Simulation summary

According to DFT-r2SCAN, the (001) surface of BaV₄O₆ (space group P4/mmm) (remark: perhaps lowered by a distortion) has a surface energy per unit area of 2.4 J m-2.
According to r²SCAN+rVV10, the (100) surface of K₁₆LiV₈Mn₇H₄₈ (space group Fm-3m) has a surface energy per unit area of 0.6 J m-2.
At the DFT-r2SCAN level, the (221) surface of Mn₃TaN₄ (space group P-43m) shows a surface energy per unit area of 1.7 J m-2.
At the DFT-r2SCAN level, the (10-10) surface of NaFe₄N₄ (space group P-3m1) shows a surface energy per unit area of 1.2 J m-2.
At the r²SCAN+rVV10 level, the (310) surface of BeCN₂ (space group I-42d) shows a surface energy per unit area of 0.7 J m-2.
According to DFT-r2SCAN, the (20-1) surface of K₈CaSc₆GeS₁₆ (space group P2/m) (remark: may be polar) has a surface energy per unit area of 0.4 J m-2.
At the r²SCAN+rVV10 level, the (103) surface of VBi3 (space group Pnma) shows a surface energy per unit area of 0.5 J m-2.
At the DFT-r2SCAN level, the (100) surface of sodium metaantimonate (space group Pm-3m) (remark: may be polar) shows a surface energy per unit area of 1.4 J m-2.
According to r²SCAN+rVV10, the (001) surface of LiZnIn₃Bi₄ (space group P-42m) has a surface energy per unit area of 0.5 J m-2.
According to DFT-r2SCAN, the (012) surface of NiPd3Si4 (space group P21/m) (no spin) has a surface energy per unit area of 1.3 J m-2.
According to DFT-r2SCAN, the (111) surface of Ti₃Mn₂FeN (space group F-43m) (same orientation, cut at a different position) has a surface energy per unit area of 2.1 J m-2.
According to DFT-r2SCAN, the (10-10) surface of LiCaNdF₆ (space group P3) (same orientation, cut at a different position) (remark: perhaps lowered by a distortion) has a surface energy per unit area of 1.0 J m-2.